With r2SCAN+rVV10, we obtain for MgMoO4 [R-3] an incompressibility of 48 GPa.